Simulation summary

Task: estimate the r²SCAN result for a freestanding 1.1 nm (100) film of CuAl2 (copper dialuminide) (I4/mcm) (11 atomic layers, both faces Al-terminated and cut 1.09 Å above the next Al layer, with 3.5 Cl atoms/nm² adsorbed in an ordered layer on the top face) (remark: partly reconstructed from the ideal cut).
Answer: height of Cl above the film's highest atom 2.07 Å and shortest distance from adsorbed Cl to Al 2.12 Å